{"compound": "Cu(100) + 15.8 O/nm² (adsorbed on the bare surface)", "system": "1.01 nm^2 surface supercell", "method": "r2SCAN+rVV10", "remark": "a rebuilt layer, which a real surface needn't reach; from a provisional projection; r2SCAN+rVV10's magnetism here may be an artefact", "⟨ICOHP⟩ of intact Cu–Cu back bonds prior to surface modification (lifted surface Cu bearing 2 added O) [eV]": -1.09, "average back-bond ICOHP after modification (intact bonds to Cu only, lifted surface Cu coordinated to 2 added O) [eV]": -0.45}